Simulation summary

Formula, Space group, Case, measured, Theory, Remark, Result
Ga2RuHf6, "P-62m, hexagonal", -, -, SCAN, -, density of states within about 0.4 eV of the Fermi level 0.931 states/eV per atom
WNb2SiGe, "Pmc21, orthorhombic", -, -, hybrid DFT (HSE06), -, computed band gap 0.00 eV
InPtMg2Sr, "I4mm, tetragonal", "(100) surface plane, 13.1 Å thin film", -, DFT (r2SCAN), -, density of states within about 0.2 eV of the Fermi level 0.507 states/eV per atom
In3Ga2PSb4, Imm2, "(100) surface, 8.8 Å film", -, hybrid DFT (HSE06), -, computed smallest direct gap 1.069 eV
FeCoZn, I4mm, -, -, PET-OMat-S (machine-learned potential), -, lowest optical phonon at the zone centre (negative if imaginary) 199.0 cm⁻¹
ordered In0.4Al0.6As0.8Sb0.2, "I-4m2, tetragonal", "S-for-As substitution (site 2 of 2), 1 in every 12 substituted", -, hybrid DFT (HSE06), doubtful: it includes the strain energy of another functional's geometry, substitution energy 0.69 eV
AgPtSc, "P4/nmm, tetragonal", -, -, PET-MAD-S 1.6 (machine-learned potential), without LO-TO splitting, highest zone-center phonon frequency 209 cm-1
AlRuNbMg, "F-43m, cubic", "(110) surface plane, 13.3 Å thin film", -, DFT (r2SCAN), -, surface energy 2.03 J/m2
Pt5PdW2, "C222, orthorhombic", -, -, SOGGA, -, formation energy -0.26 eV/atom
SnTa5, "Cmmm, orthorhombic", -, -, DFT (r2SCAN), -, lattice constant a 4.614 Å; lattice constant b 13.73 Å; lattice constant c 3.494 Å; density 15.36 g/cm³; mean distance to the nearest neighbour 2.847 Å; shortest distance between two atoms 2.829 Å
Ag4Au5Pt, "P4/mmm, tetragonal", "(101) surface plane, 11.3 Å thin film", -, hybrid DFT (HSE06), -, work function 4.55 eV
Bi2Ni, "Pa-3, cubic", -, -, hybrid DFT (HSE06), -, computed band gap 0.00 eV
Al6GaAg2, "C2/m, monoclinic", "neutral Ne interstitial defect, 27-atom supercell, referenced to the pure elements", -, r2SCAN+SOC, doubtful: it includes the strain energy of another functional's geometry, formation energy 3.49 eV
Bi4Sb2Se3Te6, "P3m1, trigonal", "neutral antisite Se on the Te sublattice (site 3 of 6), 60-atom supercell, referenced to the pure elements", -, HSE06+D3(BJ), doubtful: it includes the strain energy of another functional's geometry, formation energy 0.02 eV
hR6-CaSi2, -, "neutral H interstitial defect, 24-atom simulation cell", -, hybrid DFT (HSE06), doubtful, density of states within about 0.4 eV of the Fermi level 0.193 states/eV per atom
Al4Cu2Ag, "R-3m, rhombohedral", "(10-11) surface plane, 12.0 Å thin film", -, hybrid DFT (HSE06), doubtful: it includes the strain energy of another functional's geometry, surface energy 1.11 J/m2
InBiSe3, "Pnma, orthorhombic", "(010) surface plane, 8.2 Å thin film", -, HSE12s, "doubtful: the step to a band edge, which was taken from another method's bands, may not hold here", computed smallest direct gap 2.234 eV
La2RhGe, Amm2, -, -, r2SCAN+SOC, -, density of states within about 0.4 eV of the Fermi level 0.745 states/eV per atom
La3Ir2PtSn3, P-62m, "(10-10) surface, 19.4 Å film", -, hybrid DFT (HSE06), -, density of states within about 0.2 eV of the Fermi level 0.399 states/eV per atom
RuMnNbTi, "P4mm, tetragonal", "(110) surface plane, 15.0 Å thin film", -, DFT (PBEsol), -, density of states within about 0.2 eV of the Fermi level 0.589 states/eV per atom
zinc-blende SiGe, F-43m, -, "Si0.5Ge0.5 (alloy, amorphous): optical gap = 1.43 eV (film, hydrogenated a-Si,Ge:H, about 50 at.% Ge, magnetron sputtered, Tauc plot)", hybrid DFT (HSE06), -, computed band gap 1.13 eV
VTaHfSi6, "P2, monoclinic", "Nb-for-Ta substitution, 1 in every 4 substituted", -, DFT (PBEsol), -, density of states within about 0.4 eV of the Fermi level 0.295 states/eV per atom
HgS, "C2, monoclinic", -, -, r2SCAN+D3(BJ), -, shear modulus (Hill average) 13.84 GPa; Young's modulus (Hill average) 34.51 GPa; elastic constant C11 38.10 GPa; elastic constant C12 9.57 GPa; elastic constant C13 15.78 GPa; elastic constant C33 49.55 GPa
Cd6SSe4Te, C2, "(100) surface, 12.9 Å film", -, hybrid DFT (HSE06), -, surface energy 0.30 J/m2
SrIrRh2Ga4, R-3m, "(10-10) surface, 6.1 Å film", -, hybrid DFT (HSE06), doubtful: it includes the strain energy of another functional's geometry, surface energy 1.47 J/m2
post-perovskite ZnNaF3, "Cmcm, orthorhombic", "neutral Na vacancy, 30-atom supercell, referenced to the pure elements", -, hybrid DFT (HSE06), doubtful: it includes the strain energy of another functional's geometry, formation energy 6.88 eV
ordered Cd0.2Zn0.8O, "I-4, tetragonal", "(100) surface plane, 3.7 Å thin film", -, r2SCAN+D4, -, ionization energy 6.44 eV
AgCoTi4, "P4/mmm, tetragonal", -, -, DFT (r2SCAN), -, net magnetic moment 0.09 μB/atom
SrAu5Ga, I-4m2, "(100) surface, 3.6 Å film", -, hybrid DFT (HSE06), doubtful: it includes the strain energy of another functional's geometry, surface energy 0.82 J/m2
Zn4Mg6Ba, "P-6m2, hexagonal", "neutral Zn vacancy (8-fold site), 33-atom simulation cell", -, DFT (r2SCAN), -, density of states within about 0.4 eV of the Fermi level 0.410 states/eV per atom
MgCd2Se3, Imm2, "neutral Se vacancy (next to 2 Cd and 2 Mg), 30-atom cell", -, DFT (r2SCAN), -, mean outward shift of the defect site's first shell of neighbours -0.238 Å; largest shift of a host atom 0.716 Å
AuPd5As, "P4/mmm, tetragonal", -, -, r2SCAN+SOC, -, density of states within about 0.4 eV of the Fermi level 0.498 states/eV per atom